First-principles data

germanium dangling bond back-bonded to three germanium atoms near the interface of Al2O3 with Ge(001), 0.6 Å into the Ge from interface 2, the lower (001) face of Ge against Al2O3, total charge 0, reaction: among the atoms of Ge• + HCl, a step that breaks O-Al, Al-Cl, O-H and Al-Cl and forms Ge-Cl, Ge-H and Al-O by r²SCAN+rVV10 (remark: one path at one site in one model; a more direct path may be much lower; more than one step, with one saddle converged; not checked against measurements) => forward barrier 2.84 eV, reverse barrier 0.80 eV
SiHCl2 adsorbed on the PF3-precovered (4.3 nm⁻²), Co/Si-terminated CoSi(100) surface, slab cell with a surface area of 1.17 nm² by rev-vdW-DF2 => shortest bond from adsorbate Cl to surface Si 2.52 Å, shortest bond from adsorbate Si to surface Co 2.20 Å, longest Cl-Si bond length within the adsorbate 2.21 Å, Si-H bond length within the adsorbate 1.49 Å
Ru(0001) (clean surface), ordered monolayer of the sulfonic acid C6H6O3S (R-SO3H → RSO3* + ½ H2, R = phenyl), surface density 3.97 molecules per nm², 2 in each cell by BEEF-vdW on rev-vdW-DF2 geometries (remark: not checked against measurements) => reaction energy per molecule (from the uncoated surface and the gas, negative if favourable) -1.69 eV, work function of the uncoated surface 5.24 eV
Ta(110) slab, initially bare, with O surface coverage of 19.6 atoms per square nanometre, reaction 1/2 O2(g) → O(surface), 0.92 nm² slab cell by r²SCAN+rVV10 (remark: this method missed its lab check; a rebuilt layer, which a real surface needn't reach) => mean reaction energy (from zero up to this coverage) -4.89 eV, mean reaction energy (from 13.0 per nm² up to this coverage) -4.72 eV
ferroelectric orthorhombic HfO2, N–Ti defect pair (N_O–Ti_Hf), charge 0, spin 1/2, on the O site with 3 Hf at a mean 2.10 Å, about C1 symmetry, nucleus: Hf with 6 O at 2.03 to 2.24 Å and 1 N at 2.26 Å, 2.26 Å from the atom with the most spin by HSE06 hybrid DFT (remark: hardly checked against measurements for such a metal; this charge is never the stable one; the electron may be partly the host's own; the isotropic part lacks core polarization) => isotropic ¹⁷⁷Hf hyperfine coupling a -16.4 MHz, axial ¹⁷⁷Hf hyperfine coupling b (A∥ = a + 2b) -0.35 MHz
hydrolytic Si–Cl bond cleavage by aqueous acid (H3O⁺) in the Si(SiH3)3–Cl cluster model of halogen-etched Si, with 1 more explicit water and 1 M etchant, direct path bypassing any adduct by LC-ωPBE-D3(BJ)/SMD//B3LYP-D4 (remark: this method missed its lab check; rough, as its top isn't a saddle; with so few waters the barrier may be far off) => Gibbs energy barrier at 25 °C (largest rise from the reactants or any minimum reached first) 119.0 kJ/mol, log10 of the Eyring rate per bond in s⁻¹ (25 °C, 1 mol/L of etchant) -8.1
(111) surface of iridium with 25% of its fcc hollows occupied by oxygen in a 2×2 superstructure, Si atom (bonded to 2 C and 2 Cl) of intact adsorbed SiMe2Cl2, 0.98 nm⁻² coverage by RPBE ΔSCF on r²SCAN+rVV10 geometries (remark: not checked against measurements; at best metastable, as a reacted form is lower) => core-level Si 2p3/2 binding-energy shift (relative to Si bonded to 2 C and 2 Cl in gaseous SiMe2Cl2, after adding the adsorbate-free surface's work function) -0.80 eV
amorphous Si3N4 with F and NH surface densities of 4.3 and 4.3 nm⁻², respectively, etch step F2(g) → F (on a further H) + F (on a further N), with the surface's N-H parted, which frees HF (the first reaction of F2 near the Si-N back bond of (*N)3SiF), near the site: one N that starts bonded to Si at 1.74, Si at 1.77 and Si at 1.79 Å, 1.16 nm² cell by r²SCAN+rVV10 (remark: one patch of a glass that a learned potential made; one site of one small amorphous model; the surface is metastable, as it has a lower form) => calculated gap of the thin slab with its surface states (before the step) 4.04 eV
hydroxylated (101) face of α-cristobalite SiO2 with 4.9 OH nm⁻² present as single silanols, band of the bend of OH bonded to Si (mixed with the Si-O stretch of OH bonded to Si; motion of the slab's own bonds; 6 modes per cell) at the reacting site after the step O-SiMe3* + WF6 → O-WF5* + SiMe3F (earlier: SiMe3(NMe2) binds at O-H and loses NMe2 as HNMe2), 1.6 nm² per periodic cell by DFT (PBEsol) (remark: such values missed their lab check in r2SCAN+rVV10; the product may have lower forms) => harmonic wavenumber (intensity-weighted mean) 873 cm-1
4H-SiC (P63mc), F on C's site next to a vacancy of C, on the quasi-cubic site of C and the quasi-cubic site of C, net spin 0 μB at charge +1 and 1 μB at charge 0, in a metastable form at charge +1 by HISS => mass-weighted displacement ΔQ between the charge states (+1/0) 3.51 amu^½ Å, largest displacement of an atom between the charge states (+1/0) 0.70 Å
hafnon (HfSiO4), Ti–vacancy defect pair (Ti_Hf–Vac_O), global-minimum configuration found for each charge state by HSE06 hybrid DFT (remark: not checked against measurements) => relaxation volume (charge 0) -9.9 Å³, slope of the formation energy with tensile biaxial strain in the (001) plane (charge 0) 174 meV/%, slope of the formation energy with tensile strain under uniaxial stress along [100] (charge 0, minimum over orientations) 74 meV/%, slope of the formation energy with tensile strain under uniaxial stress along [100] (charge 0, maximum over orientations) 91 meV/%
Si-N bond scission by aqueous HF in SiF3-N(SiH3)2 (a model cluster for Si3N4), extra explicit waters: 4, etchant: 1 M, mechanism: associative by PBE0-D3(BJ)/SMD//B3LYP-D4 (remark: this method missed its lab check) => Gibbs energy of the fourth transition state relative to the separated reactants (Si-N breaks, 25 °C) -9.8 kJ/mol, Gibbs energy of the product complex relative to the separated reactants (25 °C) -22.5 kJ/mol
gaseous PCl2(NEt2), name: dichloro(diethylamino)phosphine by binary-encounter-Bethe (BEB) theory on G0W0 levels//ωB97X-D3(BJ) (remark: not checked against measurements) => total electron-impact ionization cross section at 10 eV 0.105 Å², total electron-impact ionization cross section at 12 eV 0.826 Å², total electron-impact ionization cross section at 15 eV 3.36 Å², total electron-impact ionization cross section at 20 eV 8.93 Å², total electron-impact ionization cross section at 30 eV 16.8 Å², total electron-impact ionization cross section at 50 eV 23.1 Å²
beta-Ga2O3, H–O defect pair (H_i–O_i), net magnetization 0 μB (q = +1), 1 μB (q = 0) by r2SCAN meta-GGA (remark: one charge is never the lowest (negative U)) => mass-weighted displacement ΔQ between the charge states (+1/0) 5.33 amu^½ Å, largest displacement of an atom between the charge states (+1/0) 0.73 Å
bare a-Al2O3 slab, ligand transfer O* + TiF4 → O-TiF3* + F*, which hands F to a top Al atom (originally bonded to 3 O), 1.11 nm² slab cell by RPBE//r²SCAN+rVV10 (remark: not checked against measurements; includes a rearrangement of the surface; one patch of a glass that a learned potential made) => reaction energy (from the separated reactants to the product) -1.39 eV
nitrogen substituting for oxygen in amorphous gallium zinc oxide with Ga:Zn = 1:2, on a host O site, original nearest neighbours Ga (1.86 Å), Ga (1.88 Å) and Zn (1.96 Å) by HSE06 (relaxed in HSE06) (remark: a learned potential made the glass; not checked against measurements, and a related check on crystals missed; one site in one model) => effective correlation energy U 0.36 eV
BCl3 on clean TiC(100), molecularly adsorbed at 0.82 per nm² by r²SCAN+rVV10 (remark: this method missed its lab check) => adsorption energy (negative if bound) -1.95 eV
a-In-Ga-O (cation ratio In:Ga = 3:1), O atom (bonded to 2 In and 1 Ga at 1.78 to 2.18 Å), pristine, quenched model 6 by LAK on r²SCAN geometries (remark: such values missed their lab check; a learned potential made the glass) => quadrupole coupling C_Q of ¹⁷O 5.50 MHz
AlN(10-10), with one NH2 on each top Al and one H on each top N, surface N atom (bonded to 2 H and Al, and to In of the adsorbate; accepting an H bond from N, donating 2 H bonds to N; 0.1 Å above the adsorbate-free surface's top heavy atom) beside intact adsorbed InMe3, coverage 1.08 per nm² by HSE06 ΔSCF on r²SCAN+rVV10 geometries (remark: its lab check passed, but had no case like this) => core-level N 1s binding energy (from the vacuum level of the adsorbate-free surface, calibrated to one measured line) 402.37 eV, core-level N 1s binding-energy shift (relative to the substrate's own line) 1.43 eV
Ni_Si defect 5.0 Å beneath the Si/Ti-terminated (210) surface of TiSi, a > c > b by BEEF-vdW on rescaled rev-vdW-DF2 geometries (remark: the same calculation in rev-vdW-DF2 missed its lab check on pure metals) => substitution energy (Ni taken from ferromagnetic solid Ni, Si returned to solid Si) 0.91 eV
bare NiAl(110), ordered monolayer of the phosphonic acid C10H6F17O3P (R-PO(OH)2 → RPO3* + H2, R = 1H,1H,2H,2H-perfluorodecyl) by optB88-vdW on rev-vdW-DF2 geometries (remark: this kind of calculation missed its lab check) => packing density with the lowest energy per molecule (out of 2.47, 2.89 and 3.46) 3.46 molecules/nm²
bare TiN(100), Ge atom (bonded to 4 Cl) of intact adsorbed GeCl4, coverage 0.86 per nm² by RPBE ΔSCF on r²SCAN+rVV10 geometries (remark: its lab check passed, but had no case like this; partly dissociated, with a bond stretched by over 18%; a 3p hole stands in for the 3d one) => core-level Ge 3d5/2 binding energy (from the Fermi level, calibrated to one measured line) 30.78 eV
hydroxylated cubic bixbyite In2O3(111) (3.4 bridging OH/nm²), adsorbed product of the step O-H* + Ti(NMe2)4 → O-Ti(NMe2)3* + HNMe2, 0.56 nm⁻² coverage by r²SCAN on r²SCAN+rVV10 geometries (remark: the product may have lower forms) => shift of the vacuum level by the adsorbate (relative to the adsorbate-free surface) -0.30 eV
outward migration of fluorine at the Ni/Si-terminated (010) surface of NiSi, with b < a < c, the weakest-bound member of an adsorbed layer of F at 5.2 atoms/nm² (3 per cell), the others staying on the surface, from the most stable site 2.15–4.3 Å beneath the surface to the most stable site in the first 2.15 Å beneath it by BEEF-vdW on rescaled rev-vdW-DF2 geometries (remark: not checked against measurements; a whole plane shifted sideways, so it may depend on the slab's size) => overall barrier (without zero-point energy) 0.84 eV